PBE0@PBE predicts that triclinic Bi3AsO7 (P-1) (+1% (001) biaxial strain) has a calculated smallest direct gap of 4.179 eV.
hybrid DFT (HSE06) predicts that a 2D sheet of AsI3 has a calculated smallest direct gap of 3.011 eV.
WC gives tetragonal ordered MgS0.5Se0.5 (P4/mmm) (uniaxial [110] strain of -0.75%) a calculated band gap of 2.15 eV.
RPBE gives tetragonal BiVSi2S2 (P4mm) a magnetic moment of 0.19 μB/atom.
DFT (PBEsol) predicts that Nb2CAs MAX phase (P63/mmc) (+1.5% biaxial strain in the (0001) plane, other dimensions held) has a density of states within about 0.2 eV of the Fermi level of 0.356 states/eV per atom, an energy relative to the unstrained cell of 8.749 meV/atom and a mean in-plane stress, positive in tension of 6.766 GPa.
DFT (r2SCAN) gives tetragonal VSiC2 (P-4m2) a volume of 11.1 Å³/atom.
revTPSS gives tetragonal Ba2FeNbO6 (I4/mmm) (remark: doubtful: it includes the strain energy of another functional's geometry) an energy relative to the P4/mmm order with 33% unlike pairs of -19.59 meV/atom.
PBE+D3(BJ) gives Li2Sn2O5 (Ccc2) (+1.5% uniaxial strain along [010], other dimensions held) a hole mass (harmonic mean over directions) of 3.337 m_e.
SevenNet-0 (machine-learned potential) predicts that Y3Sc2AlN6 (Cm) has a formation energy of -1.62 eV/atom.
DFT (PBEsol) gives hexagonal Cu2Si (P63/mmc) (under an applied pressure of 6 GPa) a density of states within about 0.2 eV of the Fermi level of 0.272 states/eV per atom.
RPBE predicts that Rb2VCS (P-6m2) has a density of states within about 0.2 eV of the Fermi level of 0.615 states/eV per atom, a spin polarisation near the Fermi level of 57.05 % and a largest spin moment on one atom of 1.567 μB.
DFT-LDA gives a 2D sheet of LaTe2I2 (remark: doubtful: it includes the strain energy of another functional's geometry) a formation energy of -1.10 eV/atom.